crystal & space group & system & functional & remark & result & experiment \\
\hline
Mg$_2$Rh$_5$GaB$_2$ & P4/mbm & Zn$_{Ga}$, 1/4 substitution & hybrid DFT (HSE06) & - & substitution energy E$_{sub}$ 0.92 eV & - \\
TaPt & P4/nmm & - & hybrid DFT (HSE06) & - & average DOS within approximately ±0.2 eV of the Fermi level 0.323 states/eV per atom; avg. Fermi velocity v$_F$ 7.410 10⁵ m/s & - \\
LaRuIn$_5$ & P4/mmm & V$_{Ru}$ (q = 0), periodic cell with 28 atoms & DFT (r2SCAN) & - & average DOS within approximately ±0.4 eV of the Fermi level 0.396 states/eV per atom & - \\
Rb$_2$ReBr$_6$ & Fm$\bar{3}$m & Re$_{i}$ (q = 0), periodic cell with 36 atoms & r2SCAN+rVV10 & not the ground state & total spin magnetic moment of the cell 9 Bohr magnetons; maximum site-projected spin moment 2.173 Bohr magnetons & - \\
Sr$_4$Pt$_2$Au & R$\bar{3}$m & (0001) facet, t$_{film}$ = 8.5 Å & hybrid DFT (HSE06) & - & vacuum work function 2.58 eV & - \\
AgIn$_3$Sb$_2$Te$_2$ & P$\bar{4}$m2 & Hg$_{In}$ (next to 2 Sb and 2 Te), 1/12 substitution & DFT (r2SCAN) & - & unit-cell parameter a 4.590 Å; unit cell dimension c 13.12 Å; average nearest-neighbor distance at the 4-coordinate dopant site 2.822 Å; per-atom volume change ΔV/V$_0$ -0.362 % & - \\
Heusler TiPd$_2$Sn & - & Co$_{Pd}$, 1/16 substitution & DFT (r2SCAN) & - & substitution energy E$_{sub}$ 0.91 eV & - \\
MgHfNiZn & F$\bar{4}$3m & (110) facet, t$_{film}$ = 6.7 Å & DFT-LDA & - & vacuum work function 4.25 eV & - \\
Pt2Au & I4/mmm & (110) surface, 4.0 Å film & optB88-vdW & - & vacuum work function 5.95 eV & - \\
Mg4Rh2AuCu & R-3m & neutral Au vacancy, 32-atom cell & HSEsol & - & average DOS within approximately ±0.4 eV of the Fermi level 0.309 states/eV per atom & - \\
K$_2$NiCl$_5$ & I4mm & - & optPBE-vdW & - & maximum site-projected spin moment 0.670 Bohr magnetons & - \\
V3Cr5 & P4/mmm & (110) surface, 4.0 Å film & hybrid DFT (HSE06) & - & vacuum work function 4.70 eV & - \\
ZrMoS$_2$Te$_2$ & Cm & Ta$_{Zr}$, x_Ta = 16.7% & r2SCAN+D3(BJ) & - & average DOS within approximately ±0.4 eV of the Fermi level 0.580 states/eV per atom & - \\
Cu3Nb2O8 & P-1 & Ga substituting for Nb, 1 in 4 & DFT (r2SCAN) & not the ground state & maximum site-projected spin moment 0.662 Bohr magnetons & - \\
CsSnBiI$_5$Br & Cc & - & DFT (PBEsol) & - & mean atomic volume 42.7 Å³ per atom & - \\
α-Zn$_3$P$_2$ & - & - & hybrid DFT (HSE06) & - & computed widest band gap in the vicinity of the Fermi level 1.194 eV; computed highest occupied to lowest unoccupied eigenvalue gap 1.194 eV & band gap = 1.5 eV (300 K, direct) \\
Ba$_2$AgO$_6$I & R$\bar{3}$ & Se$_{I}$, 1/4 substitution & r2SCAN+D3(BJ) & doubtful & total spin magnetic moment of the cell 0.259 Bohr magnetons; maximum site-projected spin moment 0.078 Bohr magnetons & - \\
NbCr2Se6 & C2/m & - & rVV10 & - & average DOS within approximately ±0.2 eV of the Fermi level 0.416 states/eV per atom; spin polarization near E$_F$ 47.44 %; isotropic shear modulus μ (Hill approximation) 23.49 GPa; Hill Young's modulus E$_H$ 59.55 GPa; maximum site-projected spin moment 2.592 Bohr magnetons; Voigt-Reuss-Hill Poisson ratio ν$_{VRH}$ 0.267 & - \\
Al$_7$P$_6$As & Imm2 & V$_{Al}$ (q = 0) (site 2 of 4), 28-atom cell, chemical potentials of the pure elements & SCAN+rVV10 & doubtful: it includes the strain energy of another functional's geometry & formation energy 5.57 eV & - \\
TaCo3 & P63/mmc & (10-10) surface, 8.8 Å film & DFT (r2SCAN) & - & magnetic moment 0.67 Bohr magnetons per atom & - \\
ZnHfN$_2$ & R$\bar{3}$m & (11$\bar{2}$0) facet, t$_{film}$ = 6.6 Å & hybrid DFT (HSE06) & - & CBM depth below vacuum 2.17 eV & - \\
wurtzite ZnSe & - & Ag$_{Zn}$, 1/18 substitution & DFT (PBEsol) & - & substitution energy E$_{sub}$ 1.90 eV & - \\
Rb$_2$PtAs$_2$ & Cmcm & (100) facet, t$_{film}$ = 6.6 Å & PET-OMat-S (machine-learned potential) & - & γ$_{surf}$ 0.10 J/m2 & - \\
Ge$_2$BiSb$_3$Te$_8$ & Cm & Pb$_{Sb}$ (site 2 of 3), 1/9 substitution & hybrid DFT (HSE06) & doubtful: it includes the strain energy of another functional's geometry & substitution energy E$_{sub}$ -0.45 eV & - \\